HSE12s gives Ga2In2N3As (space group Pm) a theoretical band-gap energy of 0.0 eV.
hybrid DFT (HSE06) predicts that RuWVTa (space group P4mm) (-1.5% uniaxial strain along [110]) has a theoretical band-gap energy of 0.0 eV.